Q: What does DFT (r2SCAN) give for Ba$_{4}$Pt (Pm$\bar{3}$m) (under biaxial strain of +1.5% in the (001) plane, other dimensions fixed)?
A: The density of states within about 0.2 eV of the Fermi level is 0.762 states/eV per atom, the energy relative to the unstrained cell is 3.020 meV/atom and the mean in-plane stress, positive in tension is 0.591 GPa.

Task: estimate the GLLB-SC result for Cd$_{4}$Mg$_{3}$ZnS$_{2}$Te$_{6}$ (Cm).
Answer: mean electron mass 0.16 electron masses

Task: estimate the hybrid DFT (HSE06) result for InVO$_{4}$ (indium vanadate) (Cmcm) (+3% biaxial strain parallel to (001)).
Answer: longest distance from In to its first shell of neighbours 2.196 Å and strain normal to the (001) plane -2.240 %

Q: What does PET-MAD-S 1.6+D3(BJ) (machine-learned potential) give for Rb2LiNF6 (Fm-3m)?
A: The energy of formation is -1.8 eV per atom.

Q: What does DFT (r2SCAN) give for ZrW2TaC4 (C2/m)?
A: The mean distance from the Zr site to its 6 nearest neighbours is 2.282 Å.

Q: What does DFT (r2SCAN) give for Ni$_{4}$P$_{2}$O$_{9}$ (Pnma)?
A: The lowest optical phonon at the zone centre (negative if imaginary) is 51.21 cm⁻¹.

Task: estimate the hybrid DFT (HSE06) result for TaGa2O4 (Imma).
Answer: computed band gap 0.0 eV

Q: What does DFT (PBEsol) give for GaAl$_{3}$AsSb$_{3}$ (P3m1)?
A: The computed band gap is 0.0 eV.

Task: estimate the LDA+U result for Cu$_{2}$Co$_{2}$TeO$_{6}$ (C2/m).
Answer: computed band gap 0.7 eV

Q: What does PET-OMat-S (machine-learned potential) give for TaPt$_{7}$ (I4/mmm) (remark: without LO-TO splitting)?
A: The top optical phonon is 174 cm⁻¹.

Task: estimate the DFT-LDA result for Na$_{3}$CrH$_{6}$ (C2/m) (-1.5% biaxial strain parallel to (001)).
Answer: largest spin moment on one atom 2.864 μB

Task: estimate the DFT (PBEsol) result for MnFe2Ni (P4/mmm) (+0.8% biaxial strain in the (001) plane) (remark: doubtful).
Answer: density of states within about 0.2 eV of the Fermi level 1.054 states/eV per atom, mean Fermi velocity 3.076 10⁵ m/s, spin polarisation near the Fermi level 11.38 %, largest spin moment on one atom 1.874 μB, energy relative to the unstrained cell 1.284 meV/atom and mean in-plane stress, positive in tension 2.215 GPa